DFT results

PBEsol on r²SCAN+rVV10 geometries run on slab model of the tetragonal ZrO₂ (101) surface (P42/nmc, free-standing, 6 cation layers), indexed on a 3.6 × 3.6 × 5.2 Å cell, with 2 H2O taken up on each face, doped with 1 Sr for Zr and 1 O vacancy per 45 Å² cell, dopants in the outermost cation layer (remark: the same calculation in r2SCAN+rVV10 missed its lab check; includes a rearrangement of a face with the dopants in the middle) finished: segregation energy from the film's middle (negative if favorable) = -1.749 eV per Sr